DFT results

Q: What does r2SCAN give for the W-terminated WC-type WC(0001) / fcc Rh(111) junction (listed from the bottom up, matched at 13:16 surface cells, strained by up to 1.2%, each crystal's close-packed rows turned from the last one's by 14°) (remark: an idealized interface; a lower structure may exist)?
A: The net Bader charge per area of the lower WC is 5.4 e/nm² and the net Bader charge per area of the upper Rh is -5.4 e/nm².

Task: estimate the r2SCAN result for the W-terminated WC-type WC(0001) / bcc Mo(110) junction (listed from the bottom up, matched at 14:15 surface cells, strained by up to 1.1%, close-packed rows parallel) (remark: an idealized interface).
Answer: net Bader charge per area of the lower WC -0.1 e/nm² and net Bader charge per area of the upper Mo 0.1 e/nm²